the reaction Co(iPr-dad)2* → Co(CH3CH(CH3)NCHCNCH(CH3)CH3)(iPr-dad)* + H* on Co/Si-terminated CoSi(100) precovered with 2.6 CH3 per nm² (1.56 nm² cell, iPr-dad: 1,4-diisopropyl-1,4-diazabutadiene) was studied in rev-vdW-DF2, where its TS C···H distance (bond cleavage) equals 1.70 Å, its modulus of the imaginary harmonic frequency of the transition structure on a rigid slab equals 612 cm⁻¹, its net Bader charge on the adsorbate in the activated complex equals -0.18 e and its zero-point energy correction to the forward activation energy equals -0.13 eV.

Within DFT-HSE06, interstitial O near the a-SiO2/a-InGaZnO4 interface in structure model 2 (1.1 Å into the amorphous SiO2 from interface 2, bonded to 1 In + 1 O at charge +1, bonded to 3 In at charge -2) (remark: one site in one model; shallow levels aren't counted; includes a wider rearrangement of the stack; the defect moves or rebonds away from this site; its depth differs with its charge) is found to have an equilibrium charge state for EF = E_VBM of a-InGaZnO4 of 1 e and a q at EF = E_CBM of amorphous InGaZnO4 of -2 e.

Within r²SCAN+rVV10, a free-standing (-111) film of 6 cation layers cut from monoclinic (P21/c) Hf0.5Zr0.5O2 (Hf and Zr in alternate planes, with 2 H2O taken up on each face, doped with 2 N for O and 1 O vacancy per 44 Å² cell, dopants in the second cation layer at the face with the higher vacuum level before doping) (remark: not checked against measurements; sensitive to the arrangement of H) is found to have a mean Δ bond vector, doped vs undoped, cation layer 1 from the face with the higher undoped vacuum level of 0.15 Å, a mean Δ bond vector, doped vs undoped, cation layer 2 from the face with the higher undoped vacuum level of 0.44 Å, a mean Δ bond vector, doped vs undoped, cation layer 3 from the face with the higher undoped vacuum level of 0.04 Å, a mean Δ bond vector, doped vs undoped, cation layer 4 from the face with the higher undoped vacuum level of 0.01 Å, a mean Δ bond vector, doped vs undoped, cation layer 5 from the face with the higher undoped vacuum level of 0.01 Å and a mean Δ bond vector, doped vs undoped, cation layer 6 from the face with the higher undoped vacuum level of 0.00 Å.

An O atom (bonded to 2 In and 2 Zn at 1.99 to 2.19 Å) in a-In–Ga–Zn–O with cation ratio In:Ga:Zn = 1:1:4 (defect-free, quenched sample 5) was studied in r²SCAN with semicore states (remark: such values missed their lab check; a learned potential made the glass), where its ¹⁷O C_Q equals 3.28 MHz.

Within optB86b-vdW on r²SCAN geometries, dissolved Na in HfB2 (P6/mmm) (rich limits set by the pure elements or spontaneous vacancies, ignoring other compounds) (remark: the same calculation in r2SCAN missed its lab check; may not be converged with the cell's size; this route is in doubt) is found to have a Hf-rich equilibrium activation enthalpy of diffusion via V_Hf, with its most stable site as the zero of energy of 10.66 eV and a B-rich equilibrium activation enthalpy of diffusion via V_Hf, with its most stable site as the zero of energy of 7.54 eV.

perovskite BaZrO3 with 6 Hf for Zr in 8 formula units (one quasi-random cell, stress-free, space group Pmma, pseudocubic axes a ≤ b ≤ c) was studied in DFT (LDA) (remark: the same calculation in r2SCAN+rVV10 missed its lab check; its symmetry isn't settled), where its wavenumber of the soft transverse optical phonon polarised along a equals 108 cm⁻¹, its soft-mode frequency (E ∥ b) equals 110 cm⁻¹, its c-axis soft-mode frequency equals 116 cm⁻¹, its relative contribution of the soft mode to the lattice dielectric constant along a equals 0.33, its proportion of the ionic dielectric response along b arising from the soft phonon equals 0.37 and its relative contribution of the soft mode to the lattice dielectric constant along c equals 0.35.

the gas-phase adduct of AlH(CH3)(NH2) with NH3 preceding protonolysis to AlH(NH2)2 and CH4 (singlet) was studied in ωB97X-D3(BJ), where its entropy minus the summed entropies of the isolated reactants, all at 1 bar and 298 K equals -128.9 J/(mol K) and its Σq_Hirshfeld (atoms of reactant 1) equals -0.30 e.

Within DFT-r2SCAN, an O atom (bonded to 1 In, 1 Ga and 1 Zn; to 1 In, 1 Ga and 2 Zn without the defect; 1.95 Å from the defect) at interstitial H (charge +1; as a hydroxyl; nearest metals Ga at 2.4 Å, Zn at 2.5 Å, In at 2.9 Å, Zn at 3.0 Å and Ga at 3.3 Å) in amorphous phase of InGaZnO4 (3 K/ps quench) (remark: not checked against measurements; a learned potential made the glass; without the cell's charged background, about 0.2 eV higher per unit of positive charge; with the core hole its sign may differ) is found to have an initial-state oxygen 1s core-electron binding energy minus its mean value in the film without defects of -0.38 eV and a change in the atom's initial-state O 1s binding energy on introducing the defect of -0.11 eV.